{"formula": "La3HfBi5", "sg": "P63/mcm", "case": "Zr_La, 1 in 12", "xc": "r²SCAN+SOC", "remark": "doubtful: it includes the strain energy of another functional's geometry", "substitutional energy [eV]": 2.66}